Simulation summary

At the rev-vdW-DF2 level, (benzene)(1,3-cyclohexadiene)ruthenium adsorbed on Mo(110), with half a layer of O in threefold hollows (2×1) (coverage 0.89 per nm², intact) (remark: partly dissociated, with a bond stretched by over 18%; at best metastable, as a reacted form is lower in r2SCAN+rVV10) shows a shortest bond from adsorbate Ru to surface Mo of 2.75 Å.